DFT results

1. HO2⁻ cleavage of the Si–N bond in Si(NH2)(OH)2–N(SiH3)2 (Si3N4 cluster model) in aqueous solution, without O–O bond scission, 1 M etchant, 3 more waters treated explicitly, associative channel: ωB97M-V/SMD//B3LYP-D4 (remark: this method missed its lab check) electronic energy change from the isolated reactants to intermediate 3 (adduct) -86.2 kJ mol⁻¹, ΔE_elec(separated reactants → TS4, H transfer) -39.2 kJ mol⁻¹, E(adduct INT4) − E(separated reactants) -42.2 kJ mol⁻¹, E_el(TS5, Si–N cleavage) − E_el(separated reactants) -40.1 kJ mol⁻¹, ΔE_elec of the product complex vs. separated reactants -111.4 kJ mol⁻¹